DFT results

compound & space group & system & theory & remark & result \\
\hline
Li$_{2}$MgZrO$_{4}$ & I$\bar{4}$m2 & -0.8% axial strain in the [001] direction & GGA-PBEsol & - & strain energy per atom 0.184 meV/atom; stress along the uniaxial loading direction (positive for tension) -0.785 GPa \\
Sn4Ge9Si3 & Cm & -1% biaxial strain in the (100) plane & GGA-PBE & - & strain energy per atom 2.269 meV/atom; mean in-plane stress (negative in compression) -1.327 GPa \\
Cd$_{8}$Se$_{5}$Te$_{3}$ & P3m1 & under biaxial strain of -3% in the (0001) plane, other dimensions fixed & GGA-PBEsol & doubtful & strain energy per atom 20.80 meV/atom \\
Ga$_{2}$AlAs$_{2}$Sb & Imm2 & -1.5% axial strain in the [100] direction & PET-OMAD-S (machine-learned potential) & - & strain energy per atom 1.535 meV/atom; stress along the uniaxial loading direction (positive for tension) -1.358 GPa \\
In$_{3}$GaN$_{4}$ & P$\bar{4}$3m & +2.4% (110) biaxial strain & GGA-PBEsol & - & strain energy per atom 13.50 meV/atom; mean in-plane stress (negative in compression) 6.341 GPa \\
Nb2AsP & Cm & -0.8% uniaxial strain along [100] & PET-OMAD-S (machine-learned potential) & - & strain energy per atom 0.493 meV/atom; stress along the uniaxial loading direction (positive for tension) -1.256 GPa \\
ZrHf$_{2}$NbN$_{4}$ & Cmmm & +1.2% axial strain in the [010] direction & MACE-MPA-0 (machine-learned potential) & - & strain energy per atom 2.185 meV/atom; stress along the uniaxial loading direction (positive for tension) 4.936 GPa \\
tungsten disulphide & P6$_{3}$/mmc & +2% axial strain in the [11$\bar{2}$0] direction & r2SCAN meta-GGA & doubtful: it includes the strain energy of another functional's geometry & strain energy per atom 0.110 meV/atom \\
In2AlP3 & P3m1 & +1% biaxial strain in the (11-20) plane & PET-OMat-S (machine-learned potential) & - & strain energy per atom 2.011 meV/atom; mean in-plane stress (negative in compression) 1.315 GPa \\
Pb$_{2}$CaTa$_{3}$O$_{9}$ & P4/mmm & under biaxial strain of +1% in the (001) plane, other dimensions fixed & PET-MAD-S 1.6 (machine-learned potential) & - & strain energy per atom 3.638 meV/atom; mean in-plane stress (negative in compression) 4.360 GPa \\
lithium orthothiophosphate & I$\bar{4}$2m & +2% axial strain in the [110] direction & RPBE+D3 & - & strain energy per atom 0.446 meV/atom; stress along the uniaxial loading direction (positive for tension) 0.395 GPa \\
delafossite copper tantalum nitride & - & +2.4% (0001) biaxial strain & MACE-MPA-0 (machine-learned potential) & - & strain energy per atom 18.81 meV/atom; mean in-plane stress (negative in compression) 9.408 GPa \\